graphite(0001), one impact of a neutral 36 eV Ar atom, incident along the normal, aimed at a point 0.1 Å from the middle of the widest gap between the top atoms, on a line that passes 1.32 Å from C at the top and 1.36 Å from C at the top, slab at 0 K, depths below the host's highest atom, negative above it; r²SCAN molecular dynamics (remark: one trajectory, not a mean); kinetic energy of the impinging particle at a simulation time of 1 fs: 36.01 eV; kinetic energy of the impinging particle at a simulation time of 5.9 fs: 35.53 eV; kinetic energy of the impinging particle at a simulation time of 10.9 fs: 32.09 eV; kinetic energy of the impinging particle at a simulation time of 16.6 fs: 19.22 eV; kinetic energy of the impinging particle at a simulation time of 19.4 fs: 11.39 eV; kinetic energy of the impinging particle at a simulation time of 37.2 fs: 0.63 eV
clean (111) surface of platinum, one impact of a neutral 4 eV Xe atom, angle to normal: 45°, impact parameters: 1.30 Å and 0.93 Å (two top-layer Pt atoms), slab temperature: 0 K, depth origin: topmost host atom, positive downward; r²SCAN molecular dynamics (remark: one trajectory, not a mean); kinetic energy of the impinging particle at a simulation time of 160.2 fs: 1.77 eV; kinetic energy of the impinging particle at a simulation time of 172.2 fs: 1.65 eV; kinetic energy of the impinging particle at a simulation time of 250.2 fs: 2.19 eV; kinetic energy of the impinging particle at a simulation time of 286.2 fs: 2.28 eV; kinetic energy of the impinging particle at a simulation time of 322.2 fs: 2.28 eV; kinetic energy of the impinging particle at a simulation time of 394.2 fs: 2.21 eV
Br-Si(100)(2×1) with one Si-Br bond on each dimer atom, one impact of a neutral 25 eV Ar atom, incident along the normal, on a line that passes 0.93 Å from Br 2.1 Å above the top and 0.70 Å from Si at the top, slab at 0 K, depths below the host's highest atom, negative above it; r²SCAN molecular dynamics (remark: one trajectory, not a mean); kinetic energy of the impinging particle at a simulation time of 38.5 fs: 10.83 eV; kinetic energy of the impinging particle at a simulation time of 47.4 fs: 10.97 eV; kinetic energy of the impinging particle at a simulation time of 69.7 fs: 2.28 eV; kinetic energy of the impinging particle at a simulation time of 97.2 fs: 1.90 eV; kinetic energy of the impinging particle at a simulation time of 117.9 fs: 2.00 eV; kinetic energy of the impinging particle at a simulation time of 159.9 fs: 2.03 eV
amorphous Si3N4 with NH2 and NH (rearranged configuration), one impact of a neutral 50 eV Ar atom, incident at 90° to the surface plane, undeflected path 1.12 Å from N and 0.41 Å from Si, respectively 4.2 and 5.2 Å beneath the highest host atom, depth positive below that atom, target temperature 0 K; r²SCAN molecular dynamics (remark: one trajectory, not a mean; a learned potential made the glass); kinetic energy of the impinging particle at a simulation time of 380.1 fs: 2.76 eV
clean (100) surface of tungsten, one impact of a neutral 8 eV He atom, normal incidence, impact parameters 0.90 Å to top-layer W and 1.31 Å to W at depth 1.5 Å, slab at 0 K, depth measured from the topmost host atom, positive inward; r²SCAN molecular dynamics (remark: one trajectory, not a mean); kinetic energy of the impinging particle at a simulation time of 19.8 fs: 5.07 eV; kinetic energy of the impinging particle at a simulation time of 23.9 fs: 6.06 eV; kinetic energy of the impinging particle at a simulation time of 31.1 fs: 7.11 eV; kinetic energy of the impinging particle at a simulation time of 38.1 fs: 7.33 eV; kinetic energy of the impinging particle at a simulation time of 44.9 fs: 7.53 eV; kinetic energy of the impinging particle at a simulation time of 51.8 fs: 7.60 eV
fluorinated monoclinic HfO2(-111), with 18.3 F per nm², one impact of a neutral 5 eV Cl atom, incident along the normal, on a line that passes 1.14 Å from F 1.0 Å above the top and 1.30 Å from Hf 0.5 Å below the top, slab at 0 K, at the moment of the greatest force on the projectile; r²SCAN molecular dynamics (remark: the total energy wasn't well conserved; one trajectory, not a mean); Ek(projectile): 3.05 eV
one-layer-thick 2D MoS2, one impact of a neutral 5 eV Cl atom, incident along the normal, aimed at a point 0.1 Å from the highest Mo atom, on a line that passes 1.77 Å from S at the top and 1.80 Å from S at the top, slab at 0 K, depths below the host's highest atom, negative above it; r²SCAN molecular dynamics (remark: one trajectory, not a mean); kinetic energy of the impinging particle at a simulation time of 1.3 fs: 5.29 eV; kinetic energy of the impinging particle at a simulation time of 13 fs: 5.35 eV; kinetic energy of the impinging particle at a simulation time of 24.8 fs: 4.81 eV; kinetic energy of the impinging particle at a simulation time of 40.9 fs: 1.85 eV; kinetic energy of the impinging particle at a simulation time of 47.2 fs: 0.74 eV; kinetic energy of the impinging particle at a simulation time of 75.6 fs: 1.12 eV